DFT results

compound & space group & case & functional & remark & result \\
\hline
amorphous Al2O3 between W(110) electrodes with 6.2 more O per nm² & - & W atom (bonded to 1 O at 2.06 Å and 10 W at 2.69 to 3.25 Å; bonded to the added O; 4.4 Å into the electrode from the electrode's outer plane) at interstitial O (3.3 Å into the electrode from the electrode's outer plane) in a stack & r²SCAN ΔSCF & atoms' shifts narrowly missed their lab check; one small model of the interface; the stack has a lower, rebuilt form & XPS binding energy of W 4f7/2 with respect to the Fermi level, calibrated to a single experimental line 31.32 eV; W 4f CLS vs. the average BE in the defect-free electrode interior 0.20 eV \\
a-SiO2 (4.1 OH/nm²) & - & bis(tert-butylimido)bis(dimethylamido)molybdenum adsorbed on a full inhibitor layer of (dimethylamino)trimethylsilane (bound by SiMe3(NMe2) + H* → SiC3H9* + C2H7N; 2.8 per nm²), less one molecule per cell,, 10 Pa gas pressure, 1.45 nm² cell & transition-state theory on ωB97M-V//r²SCAN+rVV10 & not checked against measurements; one patch of a glass that a learned potential made; the slab has a lower form; with estimated vibrations & log10 of the equilibrium fractional coverage of the molecular (non-dissociated) precursor state at 250 °C, ignoring its reactions -8.4 \\
wurtzite AlN with B on 16.7% of the cation sites & - & (0001) film at -1% biaxial strain, one quasi-random Al40B8N48 cell, uniform polarization reversal through the layered hexagonal structure & r²SCAN+rVV10 & not checked against measurements & energy barrier for polarization reversal 402.9 meV per formula unit; ΔE(reversed − initial), same dopant site occupancy 1.3 meV per formula unit \\
the Al vacancy on Al-terminated CsCl-type RuAl(111) & - & ideal cut, lowest-energy termination & DFT-PBEsol & the same calculation in r2SCAN missed its lab check on pure metals' adatoms; this ideal face wouldn't be stable in equilibrium; uses lower magnetic states in which it wasn't relaxed & migration barrier 1.21 eV; effective diffusion barrier, formation energy plus migration barrier, stoichiometric crystal at 300 °C 1.75 eV \\
XeF2 adsorbed at the fluorinated (-111) face of monoclinic ZrO2, 18.0 F per square nanometre & - & associative (non-dissociative) adsorption at 0.75 nm⁻² & r²SCAN+rVV10 & not checked against measurements; the surface is metastable, as it has a lower form; a bond of the surface opens & ΔE_ads (negative means binding) -0.94 eV \\
gaseous WO2F2 & - & name: difluorodioxotungsten & ωB97X-D3(BJ) & - & net atomic charge of tungsten in the Hirshfeld scheme 1.00 e; Hirshfeld atomic charge of each O -0.32 e; Hirshfeld atomic charge of each F -0.18 e \\
reaction Ti(C2H4)CpCl2* → TiCpCl2* + C2H4* on Al-terminated γ-TiAl(110) & - & - & rev-vdW-DF2 & - & Ti-C bond length in the transition state (breaking bond) 2.91 Å; abs(ν_imag) at the TS, rigid slab 73 cm-1; Bader charge on the adsorbate in the transition state (net) -0.79 e; ZPE correction to the forward barrier 0.05 eV \\
gaseous AlCl(OtBu) & - & name: (tert-butoxo)chloroaluminium & ωB97X-D3(BJ) & - & ZPVE 3.491 eV \\
zinc-blende GeSi & F-43m & Bi on Ge's site, ordered model, charge +1, no free-carrier scattering, 1e20 defects/cm³ & HSE06 (partly with r²SCAN force constants) + T-matrix and Boltzmann transport & the same calculation in r2SCAN missed its lab check on dopants that give free carriers; the real, disordered material conducts heat much less well & drop in κ_lat at T = 300 K 66 %; defect-induced thermal resistivity at 300 K 15 m K/kW \\
single Y atom on freestanding pristine monolayer MoTe2 in the 1H phase & - & - & r²SCAN+rVV10 & this method missed its lab check & E_bind at the most favourable binding site, free-atom reference, positive when bound 3.28 eV; saddle-point energy for passing through, measured from the free-atom limit -1.15 eV; energy change on moving one Y atom from the bulk to its most stable site 1.05 eV; transition-state energy of through-layer migration, bulk yttrium as reference 3.19 eV \\
O2 as a molecular interstitial in a low-density model of amorphous InGaZnO4 at 5.53 g/cm³ & - & adjacent to a void, where the charge 0 state is a triplet O2 molecule with one O bound to Zn (2.28 Å) and one bound to no metal & HSE06 (relaxed in HSE06) & a learned potential made the glass; not checked against measurements, and a related check on crystals missed; one site in one model & effective correlation energy U 0.64 eV \\
tetragonal ZrO2:In,Ta (P42/nmc, 6.25% In and 6.25% Ta relative to all cations) & - & zero stress, one Zr28In2Ta2O64 special quasirandom structure (SQS) & DFT-PBEsol & the same calculation in r2SCAN+rVV10 missed its lab check & εr^S (static, mean) 62.6; minimum principal value of the static relative permittivity tensor at fixed strain 19.4; intermediate principal low-frequency dielectric constant at constant strain, ionic plus electronic 81.9; ε_max^S (static, largest principal value) 86.4 \\
CsCl-type NiAl(110) with one Ti adatom per surface cell & - & slab cell with in-plane area A = 93 Å^2 & r²SCAN + Boltzmann transport & this method missed its lab check on pure metals & 1 - p (0 for a specular surface) 0.552; (ρ_film − ρ0)·t/2 for a thick film with two identical surfaces, averaged over current directions 7.64 μΩ cm nm; excess resistivity × film thickness per surface, thick-film limit, for current flow along [001] 6.02 μΩ cm nm; excess resistivity × film thickness per surface, thick-film limit, for current flow along [1-10] 9.26 μΩ cm nm; σ_diff per defect 32.2 Å²; surface-defect resistivity increase times thickness, referred to the clean surface, per 1 nm⁻² of defects 4.46 μΩ cm nm \\
gas-phase reaction [V(OEt)4]2 → 2 V(OEt)4 & - & - & r²SCAN-D4//PBE0-D3(BJ) & not checked against measurements; a ground state's spin is unsure & ΔH_diss(298 K) 114.4 kJ mol⁻¹ \\
zincblende BP & - & arsenic-for-boron substitution & hybrid DFT (HSE06) & - & (2+/+) defect level above the top of the valence band 1.00 eV; (2+/+) defect level below the bottom of the conduction band 0.96 eV; (+/0) defect level above the top of the valence band 1.47 eV; (+/0) defect level below the bottom of the conduction band 0.49 eV \\
surface-hydroxylated m-HfO2(-111) (2.3 OH_t and 2.3 OH_br per nm²) & - & Si atom (bonded to 2 H and Si, and to O of the surface) of intact adsorbed Si2H6, θ = 0.76 nm⁻² & HSE06 ΔSCF on r²SCAN+rVV10 geometries & not checked against measurements & Si 2p3/2 binding energy shift relative to Si bonded to 3 H and Si in gas-phase Si2H6 -0.78 eV \\